When orthorhombic NiIrGe$_2$ (Pmc2$_1$) (superlattice, 1/1 stacking) is calculated with r2SCAN, the mean distance from Ir to its 10 nearest neighbours is 2.663 Å.